{"formula": "amorphous In-Ga oxide (In:Ga = 1:1)", "case": "O atom (bonded to 1 In and 2 Ga; to 2 In and 2 Ga without the defect; 3.99 Å from the defect) at interstitial H (charge +1; as a hydroxyl; nearest metals Ga at 2.5 Å, Ga at 2.7 Å, In at 2.7 Å, In at 2.7 Å and Ga at 2.8 Å)", "xc": "r2SCAN", "remark": "not checked against measurements; a learned potential made the glass; without the cell's charged background, about 0.2 eV higher per unit of positive charge; with the core hole its sign may differ", "O 1s BE shift (initial state only) vs. mean O BE of the defect-free film [eV]": -0.03, "initial-state O 1s core-level shift (CLS) from the same atom's binding energy in the pristine structure [eV]": 0.05}
{"formula": "interstitial H atom near the interface of Al2O3 with Al0.25Ga0.75N(0001)", "case": "Ga-face (0001) Al0.25Ga0.75N/amorphous Al2O3 interface 1, 5.0 Å on the a-Al2O3 side, bonded to 1 O in charge state +1, to 2 Al in charge state -1", "xc": "TASK", "remark": "one site in one model; the H stays a proton, with its electrons on the stack's own atoms; its depth differs with its charge; the same calculation in HSE06 missed its lab check", "effective electron correlation energy, U_eff, of the defect in charge state 0 [eV]": -3.87}
{"formula": "clean Si(001)-(2×1) surface", "case": "band of the rock of PH2 bonded to Ge (one mode per cell) at the reacting site after the step PH3(g) → PH2* + H* (at the two atoms of one dimer (bare Ge and bare Ge)), computational cell 2.4 nm² in area", "xc": "PBEsol", "remark": "not checked against measurements; the product may have lower forms", "out-of-plane IR intensity per cell [km/mol]": 2.2}
{"formula": "amorphous 10:1:1 indium-gallium-zinc oxide", "case": "O atom (bonded to 3 In; 3.07 Å from the defect) at an O vacancy holding one H (charge +1; as H on metal; the missing O was bonded to 3 In; nearest metals In at 2.1 Å, In at 2.2 Å, In at 2.3 Å, In at 3.5 Å and In at 3.8 Å)", "xc": "LAK on r2SCAN geometries", "remark": "such values missed their lab check; a learned potential made the glass", "nuclear quadrupole coupling constant C_Q of ¹⁷O [MHz]": 5.85}
{"formula": "surface reaction NH3* + Br* ⟶ NH2* + HBr* on the N/Ti-terminated TiN(100) slab", "xc": "r2SCAN+rVV10//rev-vdW-DF2", "remark": "the same calculation in rev-vdW-DF2 missed its lab check; freeing the products takes more than this barrier; a lower minimum lies just before the saddle; no saddle was found on the path; a reactant or product has no intact minimum", "barrier along the proposed path, relative to the separately adsorbed reactants [eV]": 2.22}
{"formula": "h-boron nitride", "case": "oxygen dopant on a nitrogen site, at the measured lattice, charge 0, spin 1/2, about Cs symmetry, nucleus: N with 3 B at 1.44 to 1.45 Å, 3.9 Å from the atom with the most spin, mean of 2 alike", "xc": "HSE06", "¹⁴N principal hyperfine coupling constant (smallest in magnitude) [MHz]": 1.42, "principal component of A(¹⁴N) with the second-largest magnitude [MHz]": 1.46, "largest-magnitude principal value of the ¹⁴N hyperfine tensor [MHz]": 2.12, "part of the ¹⁴N hyperfine constant a_iso due to core-electron spin polarization [MHz]": -0.09}
{"formula": "tantalum nitride (TaN)", "sg": "P-6m2, #187", "case": "He at a vacancy trap on the N sublattice, He coordination: 2 N + 4 Ta", "xc": "PBEsol on rescaled r2SCAN geometries", "remark": "not checked against measurements", "binding energy of interstitial helium to the vacancy excluding ZPE (positive for attraction) [eV]": 1.56, "energy released when the vacancy captures an interstitial He atom (positive if exothermic, with r²SCAN zero-point correction) [eV]": 1.64}
{"formula": "vacuum-separated HfO2 (101) slab containing 6 cation planes and constructed from the tetragonal structure (space group P42/nmc)", "case": "orientation given for a 3.6 × 3.6 × 5.2 Å bulk cell, uncapped, dysprosium doping in the outermost cation plane, 2 Dy in place of Hf with 1 oxygen vacancy per 45 Å² cell", "xc": "PBEsol on r2SCAN+rVV10 geometries", "remark": "not checked against measurements; the doped film is only metastable", "solution energy (taking up bixbyite Dy2O3 and giving off monoclinic HfO2) [eV per Dy]": -0.795, "change in the vacuum level difference across the slab relative to the undoped slab (surface closer to the dopants minus surface farther away) [eV]": -0.12}
{"formula": "the product complex of the gas-phase reaction MoCl5 + SiH(NH2)3 → MoHCl4 + SiCl(NH2)3", "case": "doublet; second reactant: a molecular model of a hydride on nitride; surface modeled: silicon nitride", "xc": "ωB97X-D3(BJ)", "entropy with respect to the infinitely separated reactants (298 K, 1 bar) [J/(mol K)]": -180.3, "additional inter-reactant Mo–N bond distance [Å]": 2.33, "order of the additional molybdenum-nitrogen bond between the two reacting species from Mayer analysis": 0.43, "Hirshfeld partial charge summed over the first reactant's atoms [e]": -0.26, "fragment spin population of reactant 1": 1.01}
{"formula": "rutile GeO2", "sg": "P42/mnm", "case": "As on Ge's site, charge +1, no free-carrier scattering, averaged over directions", "xc": "PBEsol (partly with r2SCAN force constants) + T-matrix and Boltzmann transport", "remark": "the same calculation in r2SCAN missed its lab check on dopants that give free carriers; the defect's scattering is probably a little low; the change in the bonds probably reaches beyond the atoms calculated", "κ_ph (T = 300 K, n_def = 1 × 10¹⁷ cm⁻³) [W/m-K]": 44.9, "phononic thermal conductivity at 300 K with 1 × 10¹⁸ defects per cubic centimeter [W/m-K]": 44.9, "k_L (300 K, defect conc. 1e19 cm⁻³) [W/m-K]": 44.8, "phononic thermal conductivity at 300 K with 1 × 10²⁰ defects per cubic centimeter [W/m-K]": 43.3, "lattice thermal conductivity at 300 K for a defect concentration of 1 × 10²¹ cm⁻³ [W/m-K]": 34.8}
{"formula": "wurtzite AlN", "sg": "P63mc", "case": "C on N's site next to a vacancy of N, charge 0, atom: N with 4 Al at 1.88 to 1.91 Å, 3.1 Å from the defect", "xc": "HSE06 ΔSCF on r2SCAN geometries", "remark": "such values missed their lab check", "N 1s core-level binding energy shift from the defect-free crystal [eV]": 0.13}
{"formula": "alpha-quartz SiO2", "sg": "P3221", "case": "Al on Si's site next to interstitial H, charge -1, spin 1/2, about C1 symmetry, nucleus: Al with 4 O at 1.72 to 1.73 Å, part of the defect, 2.44 Å from the atom with the most spin", "xc": "PBEsol on HSE06 geometries", "remark": "this charge is never the stable one", "e²qQ/h of ²⁷Al [MHz]": 2.32, "Voronoi spin population of the atom [electrons]": 0.001}